Computed values

Task: estimate the rev-vdW-DF2 result for HfH(cyclo[CCHCHCHCH])Cp(NH)Cl adsorbed on Hf/N-terminated HfN(100) (remark: some starts fell apart, so it may be short-lived).
Answer: smallest bond length between Hf of the adsorbate and N of the surface 2.60 Å, shortest bond between an Hf atom of the adsorbate and an Hf atom of the surface 3.34 Å, smallest bond length between C of the adsorbate and Hf of the surface 2.31 Å, smallest bond length between Cl of the adsorbate and Hf of the surface 2.53 Å, smallest bond length between H of the adsorbate and Hf of the surface 2.01 Å and smallest bond length between N of the adsorbate and Hf of the surface 2.07 Å